At the vdW-DF2 level, Hf3S3Se2Te (space group Cm) (remark: doubtful: it includes the strain energy of another functional's geometry) shows an E_f of -1.22 eV/atom. According to r2SCAN, AlZn2Cu (space group #139) has an E_f of -0.03 eV/atom. According to r²SCAN+rVV10, Al2InNAs2 (space group #156) has an E_f of -0.46 eV/atom. According to HSE06, LaScO2Se (space group Cmcm) has an E_f of -3.21 eV/atom. According to PBEsol, Hf6InGaN (space group F-43m) has an E_f of -0.59 eV/atom. According to TM, PbSnGa2Pt2Ba2Ge2 (space group #5) (remark: doubtful: it includes the strain energy of another functional's geometry) has an E_f of -0.64 eV/atom. At the PBEsol level, Sn2Ag2Mg2Sr (space group #166) shows an E_f of -0.39 eV/atom. According to OFR2, YRh2As2 (space group P4/nmm) (remark: doubtful: it includes the strain energy of another functional's geometry) has an E_f of -0.90 eV/atom. According to r2SCAN, Cu6Co3TiZr2 (space group #69) has an E_f of -0.09 eV/atom. At the r²SCAN+D3(BJ)-ATM level, a nanosheet of W2Se3Te (space group #10) (1L) shows an E_f of -0.41 eV/atom. At the LDA level, V3TeSe5 (space group Cm) (remark: doubtful: it includes the strain energy of another functional's geometry) shows an E_f of -0.68 eV/atom. According to LDA, LaCuAlSi2 (space group I-4m2) (remark: doubtful: it includes the strain energy of another functional's geometry) has an E_f of -0.52 eV/atom. At the LDA level, V3Pd6CuAg2 (space group Cmmm) (remark: doubtful: it includes the strain energy of another functional's geometry) shows an E_f of -0.16 eV/atom. At the r²SCAN+D3(BJ) level, Zr2SeTe2S (space group #8) shows an E_f of -1.39 eV/atom. According to r2SCAN, Sn3Zn3TaZr2Mg3 (space group #2) has an E_f of -0.18 eV/atom. At the r2SCAN level, BaCa4Te5 (space group C2/m) shows an E_f of -1.94 eV/atom. According to r2SCAN, ThNCl (space group #129) has an E_f of -2.45 eV/atom. At the r2SCAN level, Zn5LiCu8 (space group #12) shows an E_f of -0.09 eV/atom. According to SCAN, Hf6CoZn2 (space group P-62m) (remark: doubtful: it includes the strain energy of another functional's geometry) has an E_f of -0.21 eV/atom. At the rVV10 level, Sn2Mo2S5Se3 (space group Cm) shows an E_f of -0.43 eV/atom. At the HSE06 level, TiTe (space group #62) (remark: doubtful: it includes the strain energy of another functional's geometry) shows an E_f of -0.78 eV/atom. At the r²SCAN+SOC level, Ga4YLaCa2Si4 (space group #12) (remark: doubtful: it includes the strain energy of another functional's geometry) shows an E_f of -0.62 eV/atom. According to r2SCAN, Zr3HfO8 (space group #89) has an E_f of -3.72 eV/atom. At the r²SCAN+D4 level, Zn2CdO3 (space group #9) shows an E_f of -1.49 eV/atom. At the MACE-MPA-0 (machine-learned potential) level, Cu2InSi (space group P21/m) shows an E_f of 0.04 eV/atom. At the r2SCAN level, Pb4SnSe2Te3 (space group C2/m) shows an E_f of -0.51 eV/atom. At the SCAN level, corundum-type Mg4Ta2O9 (space group P-3c1) (remark: doubtful: it includes the strain energy of another functional's geometry) shows an E_f of -3.16 eV/atom. At the MACE-MPA-0 (machine-learned potential) level, WMoY2As6 (space group #6) shows an E_f of -0.19 eV/atom. At the r²SCAN+rVV10 level, La4PtPd3 (space group Pmm2) shows an E_f of -0.93 eV/atom. According to PET-MAD-S 1.6 (machine-learned potential), Pd6TiHf2Zr3 (space group #65) has an E_f of -0.59 eV/atom. According to mBEEF, PdAg2O2 (space group #12) (remark: doubtful: it includes the strain energy of another functional's geometry) has an E_f of -0.35 eV/atom. According to HSE06, PdHfSi (space group #11) (remark: doubtful: it includes the strain energy of another functional's geometry) has an E_f of -1.08 eV/atom.